BaSrO2 (P-6m2), N substituting for O, 1 in 18 by r²SCAN => lattice constant a 3.684 Å, lattice constant c 6.421 Å, mean distance from the doped site to its 6 nearest neighbours 2.709 Å, change in volume per atom 0.760 %
(100) CaGa₂SiN₄ surface (No. 121), 12.3 Å thick film by r²SCAN => electron affinity 4.77 eV
Fr2Na3Br5 (C2/m), (010) surface, 4.7 Å film by rMS-RPBEl (remark: doubtful: it includes the strain energy of another functional's geometry) => surface energy 0.07 J/m2
LaY2In6 (P6/mmm) by PBEsol => bulk modulus 63 GPa